1. shorted MIM capacitor with a wurtzite Al<sub>0.67</sub>Sc<sub>0.33</sub>N(0001) dielectric and Mo(110) electrodes, 8 cation planes thick, ordered alloy with zigzag chains of the rarer cation, bcc Mo strained to fit the film, abrupt single-domain model, with Pt in place of the metal of the electrode's first plane at its top interface, polarized toward the top interface: PBEsol on r²SCAN+rVV10 geometries (remark: the same calculation in HSE06 missed its lab check; an electrode reconstructed) electron barrier (interface that the polarization points away from) 0.80 eV, electron barrier (interface that the polarization points toward) 1.35 eV, hole barrier (interface that the polarization points away from) 2.07 eV, hole barrier (interface that the polarization points toward) 1.53 eV
2. gas-phase HBr activation by RhCl(PF3) through oxidative addition to yield RhHBrCl(PF3): r²SCAN-D4//ωB97X-D3(BJ) (remark: the same calculation in ωB97M-V missed its lab check on transition metals' reaction enthalpies) reaction enthalpy at 298 K -178.4 kJ/mol